Computed values

crystal, symmetry, system, method, remark, result
FeSb, P63/mmc, -, DFT (PBE), doubtful, net moment 0.65 μB/atom
MoSeTe, -, 2D slab, DFT (PBEsol), doubtful, mean electron mass 0.63 m_e